Task: estimate the GFN1-xTB (tight binding) result for trigonal InGa5P5Sb [P3m1] (remark: without LO-TO splitting).
Answer: top zone-centre optical mode 365 cm⁻¹

Task: estimate the r2SCAN result for monoclinic Cs4AuCuAs2 [C2/m] (at 2 GPa) (remark: without LO-TO splitting).
Answer: top zone-centre optical mode 276 cm⁻¹

Task: estimate the SevenNet-l3i5 (machine-learned potential) result for tetragonal Cs2KZrOCl5 [I4mm] (remark: without LO-TO splitting).
Answer: top zone-centre optical mode 786 cm⁻¹

Task: estimate the r2SCAN result for CsZn4P2As [P4/mmm] (on the lattice of CsCd4P2As) (remark: without LO-TO splitting).
Answer: top zone-centre optical mode 244 cm⁻¹

Task: estimate the PBEsol result for orthorhombic RhAl3 [Cmcm] (remark: without LO-TO splitting).
Answer: top zone-centre optical mode 411 cm⁻¹

Q: What does AM05 give for tetragonal Y2FeZnC [P4/mmm] (remark: without LO-TO splitting)?
A: The top zone-centre optical mode is 769 cm⁻¹.

Q: What does PBEsol give for Zr4PtAg [P4/mmm] (remark: without LO-TO splitting)?
A: The top zone-centre optical mode is 228 cm⁻¹.

Task: estimate the PET-OMat-S+D3(BJ) (machine-learned potential) result for MgCd3Ge2O8 [R-3m] (remark: without LO-TO splitting).
Answer: top zone-centre optical mode 708 cm⁻¹

Q: What does HSE06 give for tetragonal Ca3Cu2Ga [P4/mmm] (remark: without LO-TO splitting)?
A: The top zone-centre optical mode is 173 cm⁻¹.

Task: estimate the PET-OMat-S (machine-learned potential) result for cubic CdSc3N [Pm-3m] (remark: without LO-TO splitting).
Answer: top zone-centre optical mode 419 cm⁻¹

Q: What does PBEsol give for rhombohedral Zn4SnSSe4 [R3m] (remark: without LO-TO splitting)?
A: The top zone-centre optical mode is 226 cm⁻¹.

Task: estimate the PBEsol result for rhombohedral Ti2SnC [R3m] (on the lattice of Ti2GaC) (remark: without LO-TO splitting).
Answer: top zone-centre optical mode 689 cm⁻¹

Q: What does PBEsol give for tetragonal Ga2CS [I-42d] (remark: without LO-TO splitting)?
A: The top zone-centre optical mode is 695 cm⁻¹.

Q: What does r²SCAN+rVV10 give for rhombohedral SnSb2S2Te2 [R3m] (+2.4% uniaxial strain along [1-100], other dimensions held) (remark: without LO-TO splitting)?
A: The top zone-centre optical mode is 235 cm⁻¹.

Task: estimate the PET-OMAD-S (machine-learned potential) result for orthorhombic TaMoSi [Fmmm] (remark: without LO-TO splitting).
Answer: top zone-centre optical mode 448 cm⁻¹

Q: What does HSE06 give for tetragonal Ti2Pt [I4/mmm] (remark: without LO-TO splitting)?
A: The top zone-centre optical mode is 344 cm⁻¹.